B3LYP-D4/C-PCM run on aqueous oxidation of the Si-H bond of Si(SiH3)(PH2)(OH)-H (a cluster model of silicon with phosphorus) by peracetic acid, 3 further explicit waters, etchant at 1 mol/L, multistep oxidation (remark: this method missed its lab check) finished: ΔG at 25 °C from the lower to the upper of the two points defining the ωB97M-V barrier = 94.6 kJ mol⁻¹
r²SCAN+rVV10 run on wz-GaN:Ca,Ti with 8.33% Ca and 8.33% Ti as percentages of all cation sites, (0001) film at +2% biaxial strain, one quasi-random Ga40Ca4Ti4N48 cell finished: theoretical density = 5.441 g/cm^3, effective polar phonon frequency perpendicular to c = 500 cm^-1, effective polar phonon frequency (∥ c) = 458 cm^-1
optB88-vdW//r²SCAN+rVV10 run on model ruthenium native oxide, disordered RuO2 on Ru(0001), OH density 3.8 per nm², reaction Ru(tmm)(CO)3 → Ru(tmm)(CO)2* + CO (Ru(tmm)(CO)3 = tricarbonyl(trimethylenemethane)ruthenium) at a full inhibitor layer of acetic acid (bound by AcOH + OH* → C2H3O2* + H2O; 3.8 per nm²), less one molecule per cell,, 1.57 nm² cell (remark: not checked against measurements; its electronic state is in doubt; one patch of a glass that a learned potential made; the reference layer relaxed to a lower form) finished: reaction energy from the separated reactants to the separated products = 0.68 eV
TASK on r²SCAN+rVV10 geometries run on short-circuited Al/o-ZrO2/Al heterostructure (polar Pca2_1 phase, all layers (111)-oriented), 6 cation planes thick, fcc Al strained to fit the film, abrupt single-domain model, polarization counted from cubic fluorite (remark: not checked against measurements) finished: out-of-plane E-field in the film (negative if depolarizing) = 1.1 MV/cm
optB88-vdW//PBE0-D3(BJ) run on the gas-phase reaction CHCF → CCF + H finished: ΔH_rxn at 298 K = 539.7 kJ mol⁻¹
DFT (r2SCAN) run on low-density amorphous structure of InGaZnO4 at 5.53 grams per cubic centimetre, O atom (bonded to 1 In, 1 Ga and 2 Zn; 2.67 Å from the defect) at interstitial H (charge +1; as a hydroxyl; nearest metals Zn at 2.4 Å, In at 2.6 Å, In at 2.7 Å, Ga at 2.9 Å and In at 3.4 Å) (remark: not checked against measurements; a learned potential made the glass; includes a lasting rearrangement of the glass; without the cell's charged background, about 0.2 eV higher per unit of positive charge; with the core hole its sign may differ) finished: O 1s binding energy shift in the initial-state approximation, relative to the O mean in the pristine film = 0.22 eV, ΔE_B(O 1s, initial state) with respect to the same site in the defect-free cell = -0.35 eV
RPBE on r²SCAN+rVV10 geometries run on Au single atom on a free-standing 1H-WSe2 monolayer with a single O-for-Se substitution in the top Se layer (remark: not checked against measurements) finished: through-sheet diffusion barrier from above, starting at the landing site = 4.86 eV, penetration barrier from below, relative to the landing site = 4.93 eV
DFT (r2SCAN) run on a stack of amorphous HfO2 on amorphous InGaZn4O7, interface 2 (remark: one small model of the interface; the same calculation in HSE06 missed its lab check) finished: height of the valence band edge of amorphous InGaZn4O7 above that of amorphous HfO2 = 0.13 eV, conduction band offset, E_C(a-HfO2) − E_C(a-InGaZn4O7) = 2.99 eV
harmonic transition-state theory on RPBE//rev-vdW-DF2 run on CoCl* -> Co* + Cl* on Co/Si-terminated CoSi (100) finished: log10 of the forward rate constant in s⁻¹ at 200 °C = 4.9, log10 of the forward rate constant in s⁻¹ at 300 °C = 6.3, log10 of the forward rate constant in s⁻¹ at 400 °C = 7.2, common logarithm of the rate constant of the back reaction in s⁻¹ per site, at 300 °C and unit coverages = 12.5
HSE06-D3(BJ)//r²SCAN+rVV10 run on (100)-oriented β-ZrF4 surface, reaction Zr* + F* + CH3OH(g) → Zr(OCH3)* + HF(g) at a top Zr atom (originally bonded to 6 F), 1.54 nm² cell (remark: not checked against measurements) finished: energy of reaction for ligand uptake = -0.10 eV
optB88-vdW//rev-vdW-DF2 run on the reaction Ir(MeCp)(chd)* + O* → Ir(MeCp)* + cyclo[CH(O)CHCH2CH2CHCH]* on Ir(111), chd: 1,3-cyclohexadiene (remark: the same calculation in rev-vdW-DF2 missed its lab check; the path may rise further; only an estimate, as no saddle converged) finished: barrier height from the separately adsorbed reactants = 1.08 eV
RPBE//rev-vdW-DF2 run on reaction of adsorbed TiI4 with adsorbed AlH3 to give adsorbed AlH3I and adsorbed TiI3 on Al-terminated γ-TiAl(110) (remark: may include the slab's own magnetism; an adsorbed state has a lower form, perhaps behind a barrier; only an estimate, as no saddle converged; further bonds break past the saddle) finished: barrier height from the separately adsorbed reactants = 0.01 eV
r²SCAN + T-matrix and Boltzmann transport run on wurtzite BeO (P63mc), Zn on Be's site, neutral, 1e20 defects/cm³ (remark: this method missed its lab check) finished: mean phonon relaxation rate due to defect scattering at 3 THz = 6.5 ns⁻¹, mean phonon relaxation rate due to defect scattering at 4 THz = 88 ns⁻¹, mean phonon relaxation rate due to defect scattering at 6 THz = 160 ns⁻¹, mean phonon relaxation rate due to defect scattering at 8 THz = 68 ns⁻¹, mean phonon relaxation rate due to defect scattering at 12 THz = 76 ns⁻¹, mean phonon relaxation rate due to defect scattering at 16 THz = 89 ns⁻¹
PW6B95-D3(BJ)//ωB97X-D3(BJ) run on gas-phase reaction WCl5 + SiF(OH)(OSiH3)2 → W(OSiF(OSiH3)2)Cl4 + HCl, second reactant: a molecular model of a silanol beside a fluoride; surface modeled: silica (remark: not checked against measurements; strong spin-orbit coupling is left out) finished: heat of reaction ΔH at 298 K = -46.1 kJ mol⁻¹
DD-PBE0 run on interstitial H2O (molecular or as 2 OH) in a-In-Ga-Zn-O with In:Ga:Zn = 1:1:4, at a site beside a void where it rests at charge 0 as two hydroxyls, with O bonded to Zn at 2.11 Å, In at 2.26 Å, and O bonded to Zn at 1.97 Å, Zn at 2.08 Å, Zn at 2.18 Å (remark: a learned potential made the glass; not checked against measurements, and a related check on crystals missed; one site in one model; includes a lasting rearrangement of the glass) finished: ΔE(molecule → 2 OH) = -0.56 eV
LC-ωPBE-D3(BJ)/SMD//B3LYP-D4 run on the aqueous cleavage of the Si-N bond of SiH3-NHSiH3 (a cluster model of hydrogen-rich nitride or polysilazane) by F⁻, 3 further explicit waters, etchant at 1 mol/L, associative path (remark: this method missed its lab check; no saddle was found, so a constrained structure stands in for it) finished: ΔG(separated reactants → Si-N cleavage TS3) at 25 °C = 81.5 kJ mol⁻¹